First-principles data

At the HSE level, a K interstitial in hexagonal lanthanum oxide in P-3m1 (remark: this charge state isn't settled) shows a r_min(K–O), charge state q = +1 of 2.48 Å and a r_min(K–O), charge state q = -1 of 2.45 Å.
At the HSE level, a K interstitial in sinoite (disilicon dinitride oxide) shows a r_min(K–O), charge state q = +1 of 2.40 Å.